crystal; symmetry; case; theory; remark; atomic spin population (Voronoi partitioning) [electrons]; integrated d spin density inside the atomic PAW sphere [electrons]; f-projected spin magnetization within the atom's PAW sphere [electrons]
hexagonal La2O3; No. 164; germanium substituting for lanthanum (GeLa), charge 0, spin 1/2, about C3v symmetry, nucleus: La with 7 O at 2.35 to 2.67 Å, 3.48 Å from the atom with the most spin, mean of 3 alike; hybrid DFT (HSE06); this charge is never the stable one; 0.005; 0.002; 0.001